With DFT (LDA), we obtain for B4 magnesium selenide (remark: doubtful: it includes the strain energy of another functional's geometry) a total energy with respect to the NiAs structure type of 70.11 meV per atom.